- ZnSnGePAs (P1), -1% biaxial strain in the (001) plane: r2SCAN distance from tin to the furthest atom in its first coordination sphere 2.673 angstrom, out-of-plane strain ε$_⊥$ for the (001) orientation 0.525 %
- AgCu4CoSn2 (Pmm2), -2% biaxial strain in the (010) plane: r2SCAN distance from tin to the furthest atom in its first coordination sphere 3.071 angstrom, out-of-plane strain ε$_⊥$ for the (010) orientation 3.501 %
- CuSn$_2$Te$_3$ (Immm, #71): r2SCAN distance from tin to the furthest atom in its first coordination sphere 3.125 angstrom
- SnGeSeTe (Pmmm, #47): r2SCAN distance from tin to the furthest atom in its first coordination sphere 3.009 angstrom
- Cu$_2$HgSnS$_2$Se$_2$ (P1, #1), at 1 GPa: r2SCAN distance from tin to the furthest atom in its first coordination sphere 2.579 angstrom, ΔV/V$_0$ -1.500 %
- SnZnO$_2$ (P2$_1$/m, #11), at 10 GPa: r2SCAN+D3(BJ) distance from tin to the furthest atom in its first coordination sphere 2.220 angstrom, ΔV/V$_0$ -11.83 %
- Cu4ZnCdSn2S8 (C2), -1% biaxial strain in the (001) plane: HSE06 distance from tin to the furthest atom in its first coordination sphere 2.425 angstrom, out-of-plane strain ε$_⊥$ for the (001) orientation 0.798 %
- Sn$_2$TiTe$_2$Se$_4$ (C2/m, #12), -1% equibiaxial strain in (001): r2SCAN+rVV10 distance from tin to the furthest atom in its first coordination sphere 2.901 angstrom, out-of-plane strain ε$_⊥$ for the (001) orientation 1.584 %
- Cd2Sn2SiO8 (C2/m), at 10 GPa: r2SCAN distance from tin to the furthest atom in its first coordination sphere 2.262 angstrom, ΔV/V$_0$ -9.515 %
- Sn2Te3 (P1): HSE06 distance from tin to the furthest atom in its first coordination sphere 3.753 angstrom
- SnSbSe$_2$ (P2$_1$/m, #11), -0.5% equibiaxial strain in (001): r2SCAN distance from tin to the furthest atom in its first coordination sphere 3.315 angstrom, out-of-plane strain ε$_⊥$ for the (001) orientation 0.383 %
- Sn$_2$Sb$_2$Te$_3$S$_2$ (Cm, #8), -3% equibiaxial strain in (100): r2SCAN distance from tin to the furthest atom in its first coordination sphere 3.475 angstrom, out-of-plane strain ε$_⊥$ for the (100) orientation 0.505 %
- Sn$_5$Pb$_2$Si$_3$ (Imm2, #44), +0.5% equibiaxial strain in (001): r2SCAN distance from tin to the furthest atom in its first coordination sphere 2.877 angstrom
- Sn$_6$H$_{18}$F$_2$N$_2$Pd (C2/m, #12), at 1.5 GPa: r2SCAN+rVV10 distance from tin to the furthest atom in its first coordination sphere 1.716 angstrom, ΔV/V$_0$ -13.97 %
- La$_3$Li$_2$Sn$_2$ (Immm, #71), -1.2% equibiaxial strain in (001): r2SCAN distance from tin to the furthest atom in its first coordination sphere 2.717 angstrom, out-of-plane strain ε$_⊥$ for the (001) orientation 1.130 %
- Ti$_3$Sn (Pmmn, #59): r2SCAN distance from tin to the furthest atom in its first coordination sphere 3.065 angstrom
- Pb$_4$Sn$_3$S$_6$Se (Cm, #8), at 1 GPa: PBEsol distance from tin to the furthest atom in its first coordination sphere 2.967 angstrom, ΔV/V$_0$ -1.729 %
- eta-AuSn$_4$ (Ccce, #68), -1% equibiaxial strain in (001): r2SCAN distance from tin to the furthest atom in its first coordination sphere 3.051 angstrom, out-of-plane strain ε$_⊥$ for the (001) orientation 0.786 %
- Ru$_6$In$_5$Sn (Cmmm, #65), +2% equibiaxial strain in (001): r2SCAN distance from tin to the furthest atom in its first coordination sphere 2.771 angstrom, out-of-plane strain ε$_⊥$ for the (001) orientation -1.909 %
- UCo$_2$Ni$_2$Sn (Imm2, #44), +3.6% equibiaxial strain in (100): PBEsol distance from tin to the furthest atom in its first coordination sphere 3.040 angstrom, out-of-plane strain ε$_⊥$ for the (100) orientation -3.433 %
- SnBiS (C2/m), at 1.5 GPa: r2SCAN+rVV10 distance from tin to the furthest atom in its first coordination sphere 2.428 angstrom, ΔV/V$_0$ -4.350 %
- Mo$_2$NbSnS$_8$ (Amm2, #38), uniaxial strain ∥ [001]: -1.6%: r2SCAN+D3(BJ) distance from tin to the furthest atom in its first coordination sphere 2.588 angstrom, average Poisson strain 0.452 %
- Sn$_3$SeTe$_2$ (C2/c, #15), -1.6% equibiaxial strain in (001): r2SCAN distance from tin to the furthest atom in its first coordination sphere 3.219 angstrom, out-of-plane strain ε$_⊥$ for the (001) orientation 1.739 %
- SnGePb$_4$ (Cm, #8), uniaxial strain ∥ [010]: -2%: r2SCAN distance from tin to the furthest atom in its first coordination sphere 2.927 angstrom, average Poisson strain 0.689 %